Compound & System & Theory & Remark & Result \\
\hline
gaseous Fe(acnac)2 & acnac: 4-methylamino-3-penten-2-onato & ωB97M(2)//PBE0-D3(BJ) & - & triplet energy relative to the quintet 6.3 kJ mol⁻¹ \\
gaseous Fe(dmap)2 & dmap: 1-dimethylamino-2-propoxo & PBE0-D3(BJ) & a ground state's spin is unsure & triplet energy relative to the quintet 34.5 kJ mol⁻¹; energy of the broken-symmetry singlet relative to the quintet 82.6 kJ/mol \\
gaseous WCl2 & - & PBE0-D3(BJ) & a ground state's spin is unsure & triplet energy relative to the quintet 47.4 kJ mol⁻¹; energy of the broken-symmetry singlet relative to the quintet 70.6 kJ/mol \\